Relaxed structures from a DFT study of interstitial O near the interface of amorphous HfO2 on amorphous In2O3

They can include metastable forms and reference structures, such as a clean host or a free molecule. Learned potentials proposed many of the starting structures, and made any amorphous part.

A periodic cell (Hf40In52O159), relaxed in r2SCAN:
251
Lattice="11 0 0 0 11 0 0 0 26.2338" pbc="T T T"
O 10.882 9.495 -0.002
Hf 7.721 8.143 0.204
O 5.839 9.474 0.247
Hf 5.587 5.483 0.31
O 9.528 7.157 0.266
O 10.977 4.587 0.403
In 1.811 5.694 0.545
O 3.897 6.453 0.51
In 9.835 0.238 0.64
O 1.056 0.837 0.568
O 7.724 0.882 0.74
O 2.702 3.686 0.991
O 2.792 9.675 1.114
In 5.715 0.351 1.376
In 0.743 2.921 1.414
In 4.319 8.292 1.391
O 3.763 1.276 1.578
O 6.497 7.188 1.616
O 8.674 9.361 1.642
O 9.89 2.003 1.895
In 10.738 8.318 1.879
In 7.906 2.872 2.029
O 5.564 4.622 2.095
O 1.526 7.229 2.065
In 2.111 0.154 2.45
O 6.077 2.03 2.618
In 4.173 3.077 2.679
O 0.962 4.742 2.909
O 0.211 10.153 3.045
O 8.173 4.699 3.149
O 5.637 10.171 3.205
O 1.335 1.954 3.288
In 7.524 9.223 3.321
O 4.298 7.459 3.383
In 6.355 6.019 3.459
In 10.11 5.352 3.613
O 10.002 7.465 3.719
In 2.361 6.426 3.773
In 10.264 1.481 3.945
O 8.223 1.981 4.058
O 3.478 4.519 4.151
In 6.311 0.938 4.543
O 7.128 7.63 4.483
O 2.692 10.538 4.479
O 4.299 1.996 4.602
In 1.551 3.595 4.661
O 10.392 3.459 4.831
In 4.25 9.024 4.838
O 7.92 10.444 4.946
In 0.798 9.573 5.015
In 8.137 3.683 5.344
O 2.254 8.035 5.256
O 6.327 5.065 5.407
O 1.316 5.6 5.556
In 8.909 7.577 5.637
O 10.768 0.474 5.68
O 9.185 5.54 5.687
In 4.733 3.705 5.809
In 3.26 0.843 6.11
O 6.553 2.414 6.115
O 5.119 10.651 6.12
O 1.91 2.528 6.4
O 10.355 8.909 6.453
O 4.608 7.905 6.645
In 9.026 10.638 6.663
In 10.787 5.067 6.936
In 2.649 6.741 6.998
In 5.996 6.333 7.191
O 7.554 7.892 7.199
O 8.788 2.76 7.291
O 4.16 5.182 7.258
In 0.514 1.458 7.543
O 4.223 2.321 7.49
O 1.978 10.837 7.604
O 10.182 3.136 7.696
In 6.064 1.431 7.875
In 5.749 9.347 7.864
O 1.547 4.995 8.144
O 7.427 10.8 8.07
O 10.078 6.472 8.32
O 10.18 0.077 8.405
In 2.973 3.603 8.551
O 7.263 5.173 8.649
O 1.69 7.671 8.571
In 0.361 9.228 8.59
O 4.752 10.962 8.999
In 8.258 7.175 9.097
O 5.918 7.662 9.116
O 1.562 2.13 9.4
In 8.657 3.534 9.416
In 2.716 0.299 9.626
O 6.597 2.401 9.646
In 0.695 6.038 9.724
O 9.551 8.855 9.699
In 8.642 10.812 9.992
O 10.365 4.434 10.148
O 4.014 4.197 10.207
In 5.999 4.489 10.217
O 1.361 9.959 10.431
O 9.32 1.818 10.631
In 5.606 0.811 10.871
O 6.697 10.001 10.85
In 0.347 2.87 11.083
O 7.907 7.309 11.192
In 5.662 8.014 11.17
O 3.555 7.433 11.254
O 3.627 1.074 11.375
O 7.781 4.256 11.356
O 0.454 7.153 11.447
O 1.659 4.722 11.543
O 5.71 5.916 11.752
In 9.682 8.268 11.815
In 1.986 8.597 11.881
In 3.633 5.426 11.984
O 9.052 10.294 12.056
O 6.739 1.189 12.524
In 8.284 2.587 12.463
O 0.964 1.588 12.741
In 7.646 5.882 12.755
O 10.226 3.66 12.903
In 0.196 5.5 12.933
In 3.047 2.226 13.035
O 4.452 3.699 13.124
O 5.833 8.674 13.197
In 7.205 10.252 13.22
O 0.211 9.043 13.296
In 10.493 10.99 13.346
O 9.489 6.793 13.409
O 3.126 9.071 13.564
O 9.27 1.558 14.038
O 7.205 3.499 14.2
O 1.603 3.935 14.236
O 3.965 6.09 14.164
O 3.654 1.02 14.615
Hf 0.131 2.659 14.613
O 6.689 6.04 14.588
O 0.772 6.436 14.732
Hf 4.532 8.096 14.724
O 8.748 9.306 14.666
Hf 5.393 4.324 14.814
In 2.253 10.434 14.836
O 0.512 0.551 15.148
Hf 10.443 8.031 15.126
O 6.896 0.358 15.155
Hf 2.421 5.514 15.521
Hf 7.94 2.21 15.631
O 9.691 3.639 15.665
O 1.204 8.831 15.723
O 3.594 3.87 15.94
O 6.186 8.44 15.852
O 3.868 9.757 16.092
Hf 4.932 0.628 16.2
O 5.9 2.607 16.274
O 9.226 6.539 16.266
O 3.347 7.186 16.339
Hf 7.149 6.842 16.456
Hf 8.082 10.072 16.479
O 9.141 0.829 16.602
O 0.897 2.456 16.616
O 5.703 5.362 16.719
O 10.046 9.365 16.891
Hf 9.401 4.748 17.293
Hf 0.094 0.772 17.404
O 1.734 5.068 17.373
Hf 2.279 8.528 17.387
O 8.046 3.238 17.485
O 6.256 10.726 17.485
O 3.664 1.178 17.632
Hf 2.575 3.135 17.65
O 7.842 8.374 17.77
O 1.524 10.422 17.874
Hf 6.246 3.99 18.009
O 0.665 7.494 18.135
O 7.655 5.621 18.252
O 4.403 3.449 18.562
O 10.611 4.459 18.797
Hf 9.919 8.622 18.804
O 8.491 10.38 18.821
O 10.084 1.563 19.044
O 1.501 1.677 18.962
Hf 6.579 9.675 19.122
O 3.172 9.046 19.205
Hf 2.929 0.159 19.369
Hf 1.213 5.832 19.369
O 5.842 7.837 19.37
O 2.133 3.899 19.641
O 3.155 6.27 19.573
O 9.077 7.182 19.899
O 4.968 10.72 19.909
Hf 0.243 2.931 20.135
O 6.144 4.463 20.091
Hf 7.156 6.399 20.209
O 10.512 9.893 20.243
Hf 8.948 0.596 20.428
Hf 4.096 3.671 20.528
Hf 4.036 7.672 20.508
O 7.212 1.794 20.593
O 0.528 7.409 20.659
O 3.676 1.704 20.784
O 7.191 10.238 21.058
O 0.292 4.906 21.193
O 1.938 10.749 21.211
O 9.586 2.484 21.348
O 8.436 5.13 21.294
Hf 5.628 0.773 21.529
O 5.491 6.645 21.507
Hf 0.86 9.094 21.723
Hf 7.459 3.483 21.831
Hf 9.914 6.524 21.834
O 1.096 2.462 21.995
O 3.202 4.721 21.988
O 7.811 7.593 21.984
O 2.803 8.059 22.049
O 5.38 2.848 22.153
O 9.337 0.114 22.373
O 10.025 8.518 22.635
O 4.267 10.921 22.727
Hf 2.477 1.055 22.818
Hf 8.056 9.55 22.877
Hf 1.327 4.438 23.023
O 6.472 4.774 23.205
O 0.658 6.451 23.219
Hf 10.24 1.776 23.288
Hf 6.503 6.796 23.37
O 6.799 0.315 23.52
O 8.22 2.776 23.52
Hf 4.453 4.39 23.615
O 6.169 8.826 23.631
O 0.821 0.589 23.824
O 2.997 2.817 23.813
O 1.171 9.032 23.813
O 9.216 6.276 23.888
O 10.765 3.644 24.009
O 4.578 6.426 23.972
Hf 2.64 7.306 24.005
O 2.506 5.224 24.515
Hf 5.039 10.299 24.53
Hf 10.484 7.867 24.677
O 8.592 9.006 24.79
O 3.145 0.421 24.861
O 3.539 8.905 24.915
O 9.367 1.114 25.025
Hf 7.438 1.758 25.097
In 9.399 4.738 25.309
O 6.912 6.552 25.407
O 4.978 3.874 25.511
O 5.486 1.128 25.572
O 1.291 7.381 25.606
Hf 1.789 10.081 25.554
In 3.533 2.24 25.87
O 7.83 3.609 26.189

A periodic cell (Hf40In52O159, charge -1, net moment 1 μB), relaxed in r2SCAN:
251
Lattice="11 0 0 0 11 0 0 0 26.2338" pbc="T T T"
O 10.891 9.482 0.022
Hf 7.719 8.144 0.237
O 5.857 9.463 0.247
Hf 5.567 5.493 0.348
O 9.535 7.141 0.273
O 0.024 4.569 0.369
In 9.865 0.232 0.639
O 1.086 0.83 0.56
In 1.812 5.713 0.606
O 3.89 6.472 0.559
O 7.757 0.843 0.744
O 2.74 3.68 0.995
O 2.822 9.67 1.12
In 5.755 0.328 1.394
In 0.773 2.919 1.409
In 4.359 8.301 1.482
O 3.8 1.264 1.593
O 6.484 7.208 1.679
O 8.662 9.291 1.72
O 9.915 1.993 1.881
In 10.708 8.31 1.93
In 7.939 2.881 2.037
O 5.604 4.614 2.123
O 1.52 7.269 2.095
In 2.135 0.148 2.449
O 6.107 2.016 2.629
In 4.197 3.074 2.688
O 1.01 4.763 2.867
O 8.312 4.786 2.886
O 0.18 10.213 3.027
O 5.639 10.128 3.21
O 1.386 1.952 3.271
In 7.508 9.128 3.42
In 6.577 5.92 3.479
O 4.242 7.516 3.45
In 10.162 5.354 3.641
In 2.349 6.446 3.812
In 10.287 1.432 3.907
O 10.166 7.497 3.871
O 8.24 2.026 4.075
O 3.499 4.509 4.161
O 2.63 10.544 4.503
In 6.303 0.939 4.553
O 4.307 1.989 4.634
In 1.585 3.598 4.633
O 7.313 7.501 4.572
O 10.461 3.394 4.758
In 4.187 9.047 4.908
O 7.862 10.48 4.939
In 0.721 9.528 4.98
O 2.208 8.04 5.314
O 6.402 4.972 5.421
In 8.273 3.514 5.562
O 9.205 5.388 5.607
O 1.266 5.562 5.552
O 10.694 0.462 5.677
In 4.772 3.7 5.818
In 9.068 7.404 5.906
In 3.151 0.868 6.128
O 6.634 2.338 6.215
O 5.05 10.683 6.17
O 1.787 2.587 6.455
O 10.364 8.956 6.503
O 4.595 7.903 6.676
In 8.958 10.566 6.66
In 10.759 4.813 6.988
In 2.573 6.732 7.027
O 4.141 5.184 7.226
In 5.999 6.314 7.176
O 7.55 7.858 7.278
O 9.533 3.013 7.371
In 0.29 1.573 7.524
O 4.156 2.327 7.468
O 1.849 10.915 7.615
In 5.928 1.301 7.861
In 5.729 9.269 7.946
O 10.015 6.516 7.958
O 7.37 10.734 8.066
O 1.529 5.095 8.156
O 10.072 0.119 8.407
In 2.902 3.638 8.518
O 7.24 5.079 8.589
O 1.638 7.735 8.591
In 0.371 9.344 8.568
O 4.661 10.912 9.019
O 5.889 7.553 9.148
In 8.283 7.055 9.186
O 1.476 2.171 9.346
In 8.597 3.405 9.327
In 2.65 0.386 9.604
O 6.563 2.329 9.58
O 10.485 4.2 9.641
In 0.492 6.177 9.655
O 9.58 8.817 9.679
In 8.586 10.749 10
O 3.975 4.18 10.173
In 5.963 4.446 10.169
O 1.322 10.05 10.453
O 9.3 1.774 10.643
O 9.519 5.981 10.666
O 6.647 10.012 10.783
In 5.557 0.798 10.887
In 0.324 2.906 11.061
In 5.655 8.007 11.195
O 7.723 4.147 11.291
O 3.593 7.458 11.271
O 7.782 7.55 11.325
O 3.584 1.141 11.358
O 1.602 4.704 11.498
O 0.632 7.233 11.478
O 5.719 5.869 11.717
In 9.755 8.232 11.78
In 2.053 8.686 11.848
In 3.606 5.434 11.922
O 9.037 10.259 12.06
In 8.251 2.539 12.441
O 6.713 1.133 12.531
In 7.729 5.866 12.621
O 0.942 1.613 12.719
O 10.207 3.694 12.828
In 0.191 5.553 12.874
In 3.015 2.265 13.055
O 4.429 3.729 13.091
O 5.763 8.739 13.214
In 7.221 10.209 13.236
In 10.519 0.032 13.257
O 0.195 9.086 13.324
O 9.523 6.827 13.419
O 3.099 9.132 13.569
O 9.272 1.566 14.019
O 7.176 3.452 14.164
O 1.611 3.917 14.212
O 3.986 6.112 14.155
O 6.798 6.009 14.515
O 3.64 1.042 14.621
Hf 0.11 2.681 14.595
O 0.793 6.438 14.704
Hf 4.491 8.126 14.723
O 8.694 9.248 14.723
Hf 5.414 4.363 14.752
In 2.224 10.462 14.862
O 0.488 0.574 15.126
Hf 10.454 8.039 15.096
O 6.903 0.368 15.164
Hf 2.43 5.52 15.503
Hf 7.93 2.224 15.62
O 9.675 3.671 15.635
O 1.204 8.829 15.736
O 3.604 3.882 15.921
O 6.132 8.403 15.858
O 3.852 9.775 16.098
Hf 4.933 0.645 16.189
O 5.903 2.617 16.277
O 9.283 6.559 16.279
O 3.33 7.188 16.34
Hf 7.182 6.849 16.377
Hf 8.093 10.103 16.493
O 9.137 0.866 16.602
O 0.884 2.466 16.604
O 5.726 5.386 16.651
O 10.08 9.459 16.917
Hf 9.408 4.763 17.287
Hf 0.088 0.763 17.388
O 1.732 5.076 17.36
Hf 2.28 8.532 17.396
O 8.045 3.259 17.474
O 6.242 10.715 17.479
O 3.681 1.199 17.635
Hf 2.574 3.146 17.63
O 7.859 8.385 17.74
O 1.555 10.44 17.859
Hf 6.239 4.019 17.968
O 7.651 5.645 18.219
O 0.664 7.508 18.158
O 4.398 3.492 18.546
O 10.611 4.46 18.798
Hf 9.911 8.63 18.787
O 8.475 10.391 18.827
O 10.095 1.549 19.043
O 1.508 1.684 18.951
Hf 6.575 9.675 19.118
O 3.179 9.047 19.217
Hf 2.936 0.167 19.362
Hf 1.213 5.835 19.375
O 5.851 7.838 19.381
O 2.135 3.904 19.633
O 3.157 6.274 19.582
O 9.083 7.18 19.896
O 4.975 10.727 19.908
Hf 0.253 2.928 20.128
O 6.158 4.465 20.07
Hf 7.164 6.395 20.201
O 10.511 9.881 20.241
Hf 8.954 0.593 20.431
Hf 4.104 3.676 20.519
Hf 4.045 7.669 20.522
O 7.221 1.787 20.598
O 0.54 7.401 20.687
O 3.684 1.71 20.776
O 7.19 10.229 21.064
O 0.299 4.906 21.193
O 1.944 10.749 21.21
O 9.599 2.479 21.341
O 8.441 5.129 21.296
Hf 5.636 0.771 21.531
O 5.505 6.638 21.517
Hf 0.863 9.095 21.732
Hf 7.463 3.479 21.829
Hf 9.914 6.527 21.842
O 1.109 2.464 21.993
O 3.21 4.713 21.987
O 7.821 7.588 21.989
O 5.389 2.85 22.144
O 2.807 8.054 22.06
O 9.344 0.106 22.373
O 10.029 8.518 22.649
O 4.277 10.922 22.731
Hf 2.487 1.054 22.822
Hf 8.059 9.545 22.885
Hf 1.329 4.439 23.026
O 6.485 4.764 23.215
O 0.641 6.438 23.241
Hf 10.249 1.773 23.281
Hf 6.529 6.782 23.389
O 6.806 0.297 23.524
O 8.219 2.738 23.501
Hf 4.458 4.392 23.624
O 6.175 8.812 23.635
O 0.831 0.584 23.815
O 3.017 2.808 23.823
O 1.173 9.023 23.825
O 9.19 6.278 23.898
O 10.754 3.646 23.994
O 4.595 6.425 23.985
Hf 2.648 7.299 24.018
O 2.522 5.221 24.505
Hf 5.051 10.288 24.539
Hf 10.487 7.861 24.696
O 8.59 9 24.811
O 3.157 0.412 24.87
O 3.548 8.902 24.909
O 9.392 1.102 25.021
Hf 7.463 1.742 25.104
In 9.41 4.747 25.33
O 6.902 6.549 25.45
O 4.99 3.888 25.525
O 5.509 1.119 25.586
O 1.303 7.373 25.617
Hf 1.809 10.064 25.571
In 3.563 2.227 25.881
O 7.865 3.564 26.168

A periodic cell (Hf40In52O159), relaxed in r2SCAN:
251
Lattice="11 0 0 0 11 0 0 0 26.2338" pbc="T T T"
O 10.893 9.489 0.01
Hf 7.729 8.139 0.217
Hf 5.616 5.464 0.339
O 9.541 7.145 0.265
O 5.851 9.459 0.26
O 0.012 4.579 0.396
In 1.834 5.697 0.546
O 3.927 6.438 0.528
In 9.854 0.233 0.638
O 1.078 0.835 0.568
O 7.746 0.868 0.749
O 2.734 3.679 0.996
O 2.81 9.67 1.112
In 5.744 0.33 1.396
In 0.772 2.919 1.416
In 4.333 8.281 1.416
O 3.795 1.268 1.595
O 6.535 7.178 1.661
O 8.675 9.323 1.682
O 9.912 1.996 1.892
In 10.732 8.303 1.895
In 7.931 2.871 2.047
O 5.609 4.597 2.122
O 1.534 7.235 2.062
In 2.131 0.149 2.442
O 6.108 2.005 2.644
In 4.202 3.066 2.697
O 1.008 4.75 2.905
O 0.204 10.181 3.031
O 8.261 4.722 3.051
O 5.635 10.141 3.232
O 1.38 1.949 3.288
O 4.285 7.482 3.394
In 7.509 9.146 3.36
In 6.499 5.945 3.483
In 10.156 5.344 3.636
In 2.376 6.424 3.774
O 10.095 7.472 3.797
In 10.293 1.436 3.915
O 8.25 1.993 4.091
O 3.514 4.505 4.167
O 2.667 10.546 4.495
In 6.334 0.938 4.567
O 7.229 7.551 4.55
O 4.337 1.991 4.65
In 1.589 3.597 4.653
O 10.445 3.408 4.789
In 4.238 9.045 4.844
O 7.88 10.435 4.937
In 0.766 9.539 4.984
O 2.244 8.032 5.251
O 6.411 4.992 5.435
In 8.277 3.573 5.498
O 1.312 5.565 5.582
O 10.712 0.45 5.674
O 9.237 5.447 5.675
In 4.795 3.697 5.828
In 9 7.473 5.761
In 3.169 0.863 6.12
O 6.683 2.362 6.236
O 5.078 10.694 6.186
O 1.811 2.571 6.454
O 10.378 8.914 6.472
O 4.64 7.891 6.597
In 8.978 10.544 6.651
In 10.788 4.878 7.003
In 2.643 6.728 6.966
O 4.162 5.17 7.244
In 6.022 6.308 7.201
O 7.618 7.792 7.305
O 9.624 3.056 7.44
In 0.3 1.565 7.509
O 4.174 2.313 7.473
O 1.857 10.92 7.615
In 5.932 1.261 7.83
In 5.712 9.254 7.934
O 10.204 6.524 8.131
O 7.381 10.701 8.06
O 1.541 5.036 8.199
O 10.085 0.091 8.391
In 2.94 3.612 8.535
O 1.791 7.783 8.535
In 0.395 9.308 8.549
O 7.291 5.063 8.607
O 4.659 10.897 9.019
In 8.429 6.973 9.147
O 5.79 7.528 9.096
In 8.512 3.266 9.274
O 1.431 2.19 9.362
In 2.639 0.381 9.6
O 6.552 2.301 9.561
In 0.792 6.254 9.694
O 9.626 8.796 9.691
O 10.262 4.305 9.873
In 8.599 10.703 9.983
O 3.998 4.172 10.191
In 5.98 4.462 10.177
O 1.337 10.022 10.435
O 9.311 1.742 10.622
O 9.93 5.519 10.649
O 6.661 9.949 10.763
In 5.556 0.742 10.866
In 0.327 2.852 11.098
In 5.684 7.962 11.146
O 7.881 7.342 11.172
O 3.588 1.138 11.339
O 7.735 4.143 11.288
O 3.571 7.433 11.276
O 1.597 4.733 11.423
O 0.6 7.282 11.487
O 5.718 5.867 11.731
In 9.725 8.254 11.801
In 2.063 8.702 11.877
In 3.614 5.417 11.954
O 9.017 10.251 12.061
In 8.249 2.524 12.435
O 6.713 1.11 12.5
O 0.954 1.562 12.736
In 7.686 5.823 12.669
O 10.226 3.642 12.833
In 0.164 5.53 12.827
In 3.034 2.236 13.06
O 4.438 3.712 13.099
O 5.811 8.663 13.175
O 0.195 9.073 13.335
In 7.201 10.202 13.256
In 10.485 10.998 13.313
O 9.489 6.799 13.373
O 3.138 9.15 13.574
O 9.265 1.554 14.019
O 3.973 6.098 14.142
O 7.186 3.454 14.155
O 1.627 3.896 14.17
O 6.759 6.002 14.54
O 3.652 1.025 14.624
Hf 0.125 2.663 14.594
O 0.769 6.412 14.67
Hf 4.511 8.105 14.711
O 8.718 9.264 14.7
Hf 5.405 4.336 14.778
In 2.232 10.454 14.88
O 0.49 0.562 15.145
Hf 10.46 8.026 15.107
O 6.902 0.359 15.155
Hf 2.415 5.513 15.487
Hf 7.937 2.217 15.618
O 9.683 3.656 15.626
O 1.214 8.806 15.726
O 6.154 8.413 15.835
O 3.595 3.879 15.916
O 3.862 9.76 16.107
Hf 4.937 0.633 16.2
O 5.904 2.615 16.265
O 9.262 6.545 16.256
O 3.335 7.178 16.317
Hf 7.172 6.844 16.401
Hf 8.099 10.09 16.491
O 9.142 0.853 16.599
O 0.892 2.467 16.6
O 5.718 5.377 16.674
O 10.075 9.417 16.901
Hf 9.412 4.754 17.276
O 1.723 5.074 17.345
Hf 0.096 0.77 17.395
Hf 2.294 8.522 17.391
O 8.05 3.252 17.465
O 6.258 10.72 17.48
O 3.679 1.196 17.632
Hf 2.575 3.148 17.633
O 7.854 8.379 17.741
O 1.554 10.432 17.846
Hf 6.247 4.01 17.981
O 0.668 7.502 18.14
O 7.661 5.636 18.222
O 4.402 3.483 18.543
O 10.611 4.461 18.791
Hf 9.925 8.628 18.794
O 8.489 10.383 18.824
O 1.505 1.682 18.948
O 10.09 1.56 19.042
Hf 6.583 9.675 19.121
O 3.179 9.052 19.209
Hf 2.936 0.166 19.361
Hf 1.21 5.835 19.364
O 5.85 7.84 19.367
O 2.136 3.906 19.626
O 3.153 6.282 19.556
O 9.079 7.188 19.894
O 4.977 10.727 19.904
Hf 0.249 2.932 20.129
O 6.158 4.465 20.07
Hf 7.166 6.398 20.197
O 10.523 9.894 20.234
Hf 8.954 0.598 20.429
Hf 4.105 3.677 20.515
Hf 4.043 7.67 20.505
O 7.222 1.794 20.596
O 0.532 7.409 20.663
O 3.687 1.711 20.77
O 7.195 10.237 21.061
O 0.298 4.908 21.188
O 1.947 10.756 21.207
O 9.597 2.485 21.346
O 8.442 5.133 21.291
Hf 5.635 0.777 21.525
O 5.502 6.641 21.499
Hf 0.866 9.098 21.719
Hf 7.466 3.485 21.831
Hf 9.917 6.529 21.834
O 1.107 2.467 21.991
O 3.209 4.718 21.981
O 7.819 7.593 21.986
O 2.807 8.064 22.041
O 5.388 2.855 22.143
O 9.347 0.113 22.373
O 10.032 8.521 22.636
O 4.278 10.93 22.731
Hf 2.485 1.059 22.82
Hf 8.063 9.551 22.882
Hf 1.332 4.441 23.019
O 6.481 4.774 23.208
O 0.662 6.451 23.218
Hf 10.248 1.78 23.286
Hf 6.509 6.795 23.37
O 6.809 0.312 23.528
O 8.223 2.764 23.515
Hf 4.458 4.394 23.615
O 6.177 8.825 23.635
O 0.831 0.594 23.823
O 3.013 2.816 23.817
O 1.177 9.035 23.811
O 9.221 6.277 23.893
O 10.767 3.65 24.003
O 4.579 6.433 23.95
Hf 2.648 7.308 23.996
O 2.517 5.225 24.511
Hf 5.051 10.299 24.533
Hf 10.493 7.867 24.679
O 8.601 9.005 24.8
O 3.157 0.42 24.868
O 3.549 8.905 24.909
O 9.382 1.116 25.028
Hf 7.454 1.757 25.105
In 9.416 4.746 25.327
O 6.905 6.557 25.421
O 4.997 3.878 25.512
O 5.504 1.12 25.591
O 1.307 7.383 25.603
Hf 1.803 10.074 25.557
In 3.559 2.234 25.878
O 7.845 3.602 26.191

A periodic cell (Hf40In52O159), relaxed in r2SCAN:
251
Lattice="11 0 0 0 11 0 0 0 26.2338" pbc="T T T"
O 10.881 9.499 0.011
Hf 7.718 8.139 0.226
Hf 5.571 5.49 0.325
O 9.524 7.165 0.282
O 5.825 9.47 0.269
O 10.973 4.576 0.408
O 3.877 6.45 0.522
In 9.829 0.236 0.63
O 1.063 0.848 0.556
In 1.788 5.702 0.604
O 7.728 0.87 0.739
O 2.716 3.686 0.987
O 2.778 9.699 1.103
In 5.728 0.349 1.396
In 0.758 2.914 1.403
In 4.284 8.299 1.389
O 3.783 1.283 1.592
O 6.506 7.178 1.638
O 8.657 9.353 1.677
O 9.901 1.988 1.879
In 10.722 8.345 1.901
In 7.928 2.873 2.04
O 5.575 4.615 2.102
O 1.518 7.286 2.08
In 2.12 0.168 2.442
O 6.098 2.031 2.633
In 4.183 3.082 2.699
O 1.027 4.793 2.87
O 8.253 4.72 3.058
O 0.197 10.207 3.065
O 5.635 10.184 3.243
O 1.377 1.975 3.277
In 6.499 5.952 3.442
O 4.253 7.519 3.37
In 7.498 9.192 3.357
In 10.162 5.361 3.612
O 10.016 7.478 3.739
In 2.361 6.461 3.788
In 10.291 1.427 3.902
O 8.247 1.98 4.077
O 3.495 4.533 4.175
O 7.159 7.581 4.518
O 2.685 10.577 4.486
In 6.339 0.966 4.571
O 4.346 2.021 4.645
O 10.423 3.434 4.697
In 1.562 3.631 4.65
In 4.236 9.07 4.818
In 0.8 9.605 5.039
O 7.886 10.433 4.971
O 2.242 8.06 5.274
O 6.418 5.021 5.392
In 8.297 3.6 5.459
O 1.247 5.604 5.553
O 10.718 0.47 5.679
O 9.244 5.505 5.681
In 8.965 7.532 5.666
In 4.795 3.741 5.815
In 3.2 0.887 6.123
O 6.69 2.409 6.216
O 5.1 10.723 6.161
O 1.826 2.566 6.421
O 10.38 8.9 6.475
O 4.631 7.943 6.588
In 8.998 10.556 6.68
In 10.75 4.954 7.048
In 2.63 6.74 6.988
In 6.045 6.386 7.09
O 4.209 5.23 7.239
O 7.607 7.93 7.213
O 9.613 3.082 7.319
In 0.342 1.586 7.513
O 4.203 2.366 7.452
O 1.888 10.881 7.58
In 5.713 9.366 7.839
In 5.989 1.388 7.871
O 1.596 5.043 8.104
O 7.399 10.793 8.104
O 10.123 0.14 8.389
O 10.065 6.453 8.364
In 2.949 3.603 8.546
O 7.297 5.209 8.546
O 1.688 7.681 8.57
In 0.398 9.28 8.56
O 4.705 10.995 9.007
In 8.258 7.192 9.142
O 5.876 7.678 9.065
In 8.721 3.397 9.226
O 1.531 2.129 9.344
In 2.675 0.329 9.601
O 6.595 2.47 9.579
O 9.58 8.913 9.649
In 0.706 6.018 9.728
O 10.551 4.186 9.777
In 8.602 10.833 9.992
In 5.995 4.598 10.056
O 4.024 4.194 10.19
O 1.374 9.957 10.42
O 9.286 1.799 10.629
In 5.544 0.977 10.89
O 6.54 10.127 10.924
In 0.363 2.817 11.089
O 7.893 4.17 11.11
In 5.554 8.123 11.081
O 3.521 7.425 11.214
O 7.783 7.728 11.163
O 3.561 1.181 11.354
O 0.397 7.16 11.429
O 1.595 4.768 11.537
O 8.645 5.33 11.562
O 5.733 5.938 11.648
In 9.716 8.379 11.755
In 1.978 8.596 11.883
In 3.63 5.412 11.965
O 9.016 10.355 12.046
O 6.722 1.288 12.53
In 8.307 2.632 12.493
O 0.942 1.54 12.769
O 10.263 3.602 12.877
In 10.979 5.537 12.866
In 7.43 6.485 12.866
In 3.008 2.26 13.088
O 4.468 3.703 13.124
O 5.964 8.503 13.194
In 7.144 10.294 13.156
O 0.295 9.093 13.268
O 9.447 7.038 13.446
O 3.233 9.057 13.53
In 10.388 10.939 13.475
O 9.255 1.577 14.067
O 3.904 6.092 14.108
O 7.21 3.506 14.227
O 1.658 3.849 14.217
O 3.656 0.986 14.604
Hf 0.151 2.63 14.615
O 8.836 9.44 14.633
O 6.546 6.09 14.663
O 0.692 6.357 14.694
Hf 4.56 8.052 14.746
Hf 5.395 4.296 14.827
In 2.254 10.393 14.774
O 6.878 0.336 15.134
Hf 10.432 8.024 15.128
O 0.528 0.532 15.188
Hf 2.389 5.487 15.469
Hf 7.934 2.196 15.64
O 9.709 3.639 15.655
O 1.224 8.791 15.69
O 6.245 8.474 15.848
O 3.598 3.87 15.937
O 3.862 9.722 16.088
Hf 4.923 0.605 16.2
O 9.157 6.53 16.245
O 5.897 2.58 16.287
O 3.363 7.151 16.313
Hf 8.076 10.056 16.476
O 9.14 0.809 16.607
O 0.902 2.458 16.626
Hf 7.117 6.84 16.551
O 5.699 5.324 16.775
O 10.025 9.301 16.886
Hf 9.402 4.738 17.279
O 1.732 5.065 17.346
Hf 0.104 0.774 17.411
Hf 2.296 8.515 17.366
O 8.059 3.228 17.483
O 6.262 10.73 17.493
O 3.649 1.153 17.624
Hf 2.58 3.138 17.647
O 7.832 8.368 17.801
O 1.497 10.39 17.885
Hf 6.257 3.955 18.043
O 0.671 7.481 18.113
O 7.665 5.599 18.291
O 4.411 3.405 18.573
O 10.612 4.458 18.785
Hf 9.94 8.616 18.827
O 8.501 10.374 18.822
O 10.082 1.567 19.044
O 1.502 1.668 18.965
Hf 6.585 9.671 19.13
O 3.181 9.04 19.184
Hf 2.925 0.146 19.37
Hf 1.212 5.831 19.352
O 5.837 7.827 19.359
O 2.136 3.899 19.627
O 3.149 6.279 19.56
O 9.063 7.197 19.916
O 4.967 10.707 19.919
Hf 0.243 2.931 20.131
O 6.13 4.458 20.112
Hf 7.148 6.398 20.235
O 10.514 9.904 20.259
Hf 8.954 0.59 20.429
Hf 4.095 3.649 20.535
Hf 4.027 7.674 20.506
O 7.211 1.789 20.591
O 0.508 7.423 20.633
O 3.668 1.687 20.797
O 7.196 10.228 21.062
O 0.294 4.909 21.181
O 1.941 10.734 21.214
O 9.59 2.48 21.349
O 8.44 5.123 21.296
Hf 5.634 0.76 21.541
O 5.482 6.665 21.515
Hf 0.858 9.087 21.735
Hf 7.456 3.478 21.835
Hf 9.913 6.521 21.838
O 1.101 2.46 21.988
O 3.206 4.718 21.978
O 7.808 7.581 22.004
O 2.79 8.053 22.049
O 5.38 2.833 22.161
O 9.333 0.112 22.38
O 10.02 8.514 22.642
O 4.267 10.909 22.733
Hf 2.486 1.055 22.814
Hf 8.057 9.548 22.888
Hf 1.33 4.439 23.015
O 6.465 4.78 23.193
O 0.662 6.453 23.199
Hf 10.243 1.774 23.285
Hf 6.49 6.8 23.388
O 6.794 0.314 23.517
O 8.222 2.776 23.521
Hf 4.445 4.393 23.618
O 6.167 8.829 23.644
O 0.827 0.582 23.82
O 3.003 2.815 23.81
O 1.161 9.023 23.828
O 9.225 6.269 23.902
O 10.77 3.641 24.004
O 4.57 6.43 23.982
Hf 2.627 7.298 24.017
O 2.508 5.218 24.5
Hf 5.035 10.297 24.542
Hf 10.476 7.86 24.692
O 8.586 9.005 24.804
O 3.151 0.431 24.861
O 3.526 8.908 24.924
O 9.368 1.111 25.019
Hf 7.439 1.759 25.102
In 9.401 4.72 25.31
O 6.901 6.553 25.421
O 4.989 3.879 25.51
Hf 1.78 10.105 25.545
O 5.492 1.123 25.583
O 1.272 7.345 25.609
In 3.549 2.244 25.875
O 7.84 3.588 26.187
